Calculated properties

Within HSE, Hf2N4VZr [Pmmm] (at 6 GPa) is found to have a density of electronic states g(E) within roughly 0.2 eV on either side of the Fermi level of 0.187 states/eV per atom, a spin polarisation of the electronic states near the Fermi level of -17.43 % and a maximum local spin moment of 2.058 Bohr magnetons.
Within GGA-PBEsol, AsAuP [P2_13] is found to have a density of electronic states g(E) within roughly 0.4 eV on either side of the Fermi level of 0.424 states/eV per atom, a shear modulus (VRH average) of 36.31 GPa, an E_VRH of 98.71 GPa, a stiffness matrix element C11 of 181.0 GPa, a stiffness matrix element C12 of 85.00 GPa and a stiffness matrix element C44 of 30.08 GPa.
Within r²SCAN, Ga2S2Te [Immm] (remark: doubtful: two programs disagree under PBEsol) is found to have a c of 12.20 Å.
Within r²SCAN, BrCl4Cs2IIr [I4mm] is found to have an a-axis length of 7.801 Å, a c of 9.607 Å, a calculated density of 4.582 g/cm^3 and an average nearest-neighbour interatomic distance of 2.694 Å.
Within GGA-PBEsol, GeNi5 [C2/m] (+2% (100) biaxial strain, out-of-plane dimension fixed) is found to have a total magnetic moment per atom of 0.11 μ_B/atom.
HgSnSTe [P4/mmm] was studied in PET-MAD-S 1.6 (machine-learned potential), where its lowest optical phonon frequency at Γ (imaginary shown as negative) equals -151.1 cm⁻¹.
Within WC, AuH6Rb2Tl [Fm-3m] is found to have a lowest optical phonon frequency at Γ (imaginary shown as negative) of 76.25 cm⁻¹.
Within PET-OMat-S (machine-learned potential), FeGa2Al6 [P-62m] is found to have a formation energy per atom of -0.12 eV atom⁻¹.
BaRb2S4Zn2 [P-1] (P-1 atomic arrangement with 25% mixed pairs) was studied in GGA-PBEsol (remark: doubtful: it relaxed to a cell whose proportions differ from the given one's by over 8%), where its total energy with respect to the C2/m-ordered phase equals 50.18 meV atom⁻¹.
Cs3FS [Pm-3m] was studied in LDA, where its B0 equals 32 GPa.
Mn3TaZr2 [P4/mmm] was studied in MACE-MPA-0 (machine-learned potential), where its V/N equals 15.7 Å³ per atom.
Within PBEsol+DMFT, Co3Ni4 [R3] (+3% [1-100]/[0001] shear strain) is found to have a maximum long-time d-shell magnetic moment in the paramagnetic phase of 0.984 Bohr magnetons, a max. d-shell μ_inst of 1.664 Bohr magnetons and a quasiparticle mass renormalisation of 2.385.
Within PBEsol+DMFT, C14H20CuF12N2O2 [P2/c] is found to have a maximum long-time d-shell magnetic moment in the paramagnetic phase of 0.785 Bohr magnetons and a max. d-shell μ_inst of 0.901 Bohr magnetons.
IrMnO4 [Pmc2_1] was studied in rVV10, where its formation energy per atom equals -1.22 eV atom⁻¹.
Within HSE, Cs2Li4MoO6 [P-3m1] is found to have a V/N of 13.2 Å³ per atom.
Al6As2N3P [Cm] was studied in PET-MAD-S 1.6 (machine-learned potential), where its V/N equals 15.3 Å³ per atom.